Computed values

fluorite-type platinum dialuminide [Fm-3m], Cr at the Pt position (Cr<sub>Pt</sub>), 1 of 8 replaced | DFT-LDA (remark: doubtful: it includes the strain energy of another functional's geometry) | substitutional energy 4.83 eV
Ca<sub>2</sub>VO<sub>4</sub>(0 1 0) slab [Pbam], film thickness 13.7 Å | LDA+U | magnetic moment 0.14 Bohr magnetons per atom
strontium hafnium oxide [Cmcm], Cd at the Sr position (Cd<sub>Sr</sub>) (8-fold site), 1 of 8 replaced | MACE-MPA-0+D3(BJ) (machine-learned potential) (remark: doubtful: the cell's symmetry or starting geometry may have kept it from a lower structure) | substitutional energy 5.11 eV
V<sub>2</sub>MoCr [Fm-3m], neutral vanadium antisite on the Mo site, 32-atom supercell | HSE06 hybrid DFT | electronic density of states near the Fermi level (within about 0.4 eV) 0.831 states/eV per atom
HfAuZn<sub>4</sub>(11-20) slab [P6/mmm], film thickness 4.3 Å | r2SCAN meta-GGA | workfunction 4.30 eV
Hf2TiNbN4 [I-4m2], neutral Hf vacancy (site 1 of 2), 32-atom cell, from the pure elements | r2SCAN meta-GGA | defect formation enthalpy ΔH<sub>f</sub> 2.20 eV
Au<sub>7</sub>In<sub>6</sub>Sn<sub>2</sub> [R3], Ge at the Sn position (Ge<sub>Sn</sub>) (10-fold site), 1 of 4 replaced | r2SCAN meta-GGA | electronic density of states near the Fermi level (within about 0.4 eV) 0.357 states/eV per atom
KBaBi [P6<sub>3</sub>/mmc] | DFT (PBEsol) | ΔH<sub>f</sub> -0.76 eV per atom